DFT results

Task: estimate the PBEsol + spin-orbit coupling + Landauer transport result for Ta at the Σ3(112)[1-10] symmetric tilt GB in fcc Ir (substituting for Ir, 2.76 solute atoms per nm²) (remark: the same calculation in r2SCAN missed its lab check on pure metals' clean boundaries; the solute hardly binds there; the solute's site lies off the boundary plane; may not be converged).
Answer: ΔγGB (specific resistance change from the clean GB) 0.14 fΩ m², area-specific resistance 0.741 fΩ m², average reflection probability R 58.5 % and Landauer G/A 0.7889 ×10¹⁵ S/m²

Q: What does PBEsol + Landauer transport give for the Ta-doped Σ9 (114)[1-10] symmetric tilt grain boundary in bcc W (substituting for W, 1.17 solute atoms per nm²) (remark: the same calculation in r2SCAN missed its lab check on pure metals' clean boundaries; may not be converged)?
A: The ΔγGB (specific resistance change from the clean GB) is -0.010 fΩ m², the area-specific resistance is 1.22 fΩ m², the average reflection probability R is 53.7 % and the Landauer G/A is 0.4410 ×10¹⁵ S/m².

Q: What does LAK + Landauer transport give for Ni substituting for Ti at the (131) twin boundary in C54 TiSi2 (2.74 solute atoms per nm², with a the shortest axis and c the longest) (remark: the same calculation in r2SCAN missed its lab check on pure metals' clean boundaries; may not be converged)?
A: The ΔγGB (specific resistance change from the clean GB) is 0.33 fΩ m², the area-specific resistance is 2.24 fΩ m², the average reflection probability R is 58.4 % and the Landauer G/A is 0.2610 ×10¹⁵ S/m².

Q: What does PBEsol + Landauer transport give for ruthenium at the Σ11 [1-10](332) symmetrical tilt grain boundary in body-centered cubic molybdenum (substituting for Mo, 1.07 solute atoms per nm²) (remark: the same calculation in r2SCAN missed its lab check on pure metals' clean boundaries; may not be converged)?
A: The ΔγGB (specific resistance change from the clean GB) is -0.040 fΩ m², the area-specific resistance is 0.846 fΩ m², the average reflection probability R is 51.3 % and the Landauer G/A is 0.6069 ×10¹⁵ S/m².

Q: What does LAK + Landauer transport give for the Σ3 (111) symmetric tilt grain boundary about the [1-10] axis in CsCl-type RuAl, with W substituting for Ru (6.49 solute atoms per nm²) (remark: the same calculation in r2SCAN missed its lab check on pure metals' clean boundaries; may not be converged)?
A: The ΔγGB (specific resistance change from the clean GB) is 1.67 fΩ m², the area-specific resistance is 3.20 fΩ m², the average reflection probability R is 81.6 % and the Landauer G/A is 0.2554 ×10¹⁵ S/m².

Q: What does r2SCAN + Landauer transport give for Mg at the Σ3 (111)[1-10] symmetric tilt grain boundary (coherent twin) in fcc Al (substituting for Al, 7.24 solute atoms per nm²) (remark: this method missed its lab check on pure metals' clean boundaries; the solute hardly binds there; the solute's site lies off the boundary plane; may not be converged)?
A: The ΔγGB (specific resistance change from the clean GB) is 0.067 fΩ m², the area-specific resistance is 0.202 fΩ m², the average reflection probability R is 22.0 % and the Landauer G/A is 1.089 ×10¹⁵ S/m².

Q: What does LAK + Landauer transport give for Ag at the (11-24)[1-100] symmetric tilt grain boundary in hcp Ru (substituting for Ru, 3.1 solute atoms per nm²) (remark: the same calculation in r2SCAN missed its lab check on pure metals' clean boundaries; may not be converged)?
A: The ΔγGB (specific resistance change from the clean GB) is -0.056 fΩ m², the area-specific resistance is 0.693 fΩ m², the average reflection probability R is 55.0 % and the Landauer G/A is 0.7946 ×10¹⁵ S/m².

Q: What does r2SCAN + Landauer transport give for Mn substituting for Al at the Σ11 (113)[1-10] symmetric tilt grain boundary in L12 Al3Sc (0.9 solute atoms per nm²) (remark: this method missed its lab check on pure metals' clean boundaries; what a magnetic solute adds depends strongly on the functional; may not be converged)?
A: The ΔγGB (specific resistance change from the clean GB) is -0.12 fΩ m², the area-specific resistance is 1.61 fΩ m², the average reflection probability R is 48.0 % and the Landauer G/A is 0.2974 ×10¹⁵ S/m².

Q: What does r2SCAN + Landauer transport give for Si solute at the Σ13(510)[001] symmetric tilt grain boundary of fcc Cu (substituting for Cu, 3.07 solute atoms per nm²) (remark: this method missed its lab check on pure metals' clean boundaries; may not be converged)?
A: The ΔγGB (specific resistance change from the clean GB) is 0.151 fΩ m², the area-specific resistance is 0.263 fΩ m², the average reflection probability R is 22.9 % and the Landauer G/A is 0.8708 ×10¹⁵ S/m².

Q: What does PBEsol + Landauer transport give for nickel at the Σ3 (111) coherent twin boundary with a [1-10] tilt axis in fcc rhodium (substituting for Rh, 3.2 solute atoms per nm²) (remark: the same calculation in r2SCAN missed its lab check on pure metals' clean boundaries; what a magnetic solute adds depends strongly on the functional; the functionals differ on the solute's moment; may not be converged; its magnetic state is unsure)?
A: The ΔγGB (specific resistance change from the clean GB) is 0.0689 fΩ m², the area-specific resistance is 0.147 fΩ m², the average reflection probability R is 24.4 % and the Landauer G/A is 1.663 ×10¹⁵ S/m².